First-principles data

crystal  system  method  remark  Mo 3d5/2 core-electron binding energy (CEBE) from EF on a scale anchored to one measured line [eV]  ΔBE(Mo 3d5/2) vs. the substrate peak [eV]
bare Mo(110)  surface Mo atom (bonded to H and 10 Mo; level with the adsorbate-free surface's top heavy atom; one of 3 alike) beside the adsorbed product of the step NH2* → NH* + H* (earlier: NH2 is adsorbed alone), coverage 0.89 per nm²  RPBE ΔSCF on r2SCAN+rVV10 geometries  the product may have lower forms  227.71  -0.18